Simulation summary

We ran r2SCAN+rVV10 on the reaction Ta-O + NH3 → Ta-NH2 + H-O of one molecule with one Ta-O bond in amorphous-phase Ta₂O₅ (at the saddle point of the reaction at a single typical 2.07 Å bond, target Ta 6-fold coordinated by O, leaving O 3-fold by Ta at 106° and 106° to the bond) (remark: a learned potential made the glass; other bonds change too; the attacked bond doesn't fully break; a higher saddle may lie on the way) and found that its r(Ta_attacked–O_leaving) is 2.20 angstrom, its distance between the attacked Ta and the N of the molecule is 2.35 angstrom, its distance d(N–H) between the molecule's N and the H being transferred is 1.50 angstrom and its distance of the transferred hydrogen atom from the leaving oxygen atom is 1.06 angstrom.